At the LDA level, the (111) surface of Cu2O (Pn-3m) (4.9 Å film) (remark: doubtful: it includes the strain energy of another functional's geometry) shows a surface energy of 1.5 J/m^2.
At the optB86b-vdW level, the (100) surface of ordered ZnS₀.₈Te₀.₂ (I4̄m2) (t_film = 7.8 Å) (remark: doubtful: it includes the strain energy of another functional's geometry) shows a surface energy of 0.5 J/m^2.
At the Stillinger-Weber (force field) level, the (11-20) surface of CdZnSeTe (R3m) (8.6 Å film) shows a surface energy of 0.7 J/m^2.
According to AM05, the (111) surface of CaF2-type nickel disilicide (t_film = 12.6 Å) (remark: doubtful: it includes the strain energy of another functional's geometry) has a surface energy of 1.2 J/m^2.
According to LDA, the (10-10) surface of Pb2SnSeTe2 (P-3m1) (3.9 Å film) has a surface energy of 0.6 J/m^2.
According to PBE, the (101) surface of Co₂CaGe₂ (I4/mmm) (t_film = 7.4 Å) has a surface energy of 1.4 J/m^2.
According to PBE, the (11-20) surface of Li2IrReO6 (R-3) (7.7 Å film) has a surface energy of 1.2 J/m^2.
At the PET-OMAD-S (machine-learned potential) level, the (110) surface of γ-CuI (F-43m) (10.5 Å film) shows a surface energy of 0.2 J/m^2.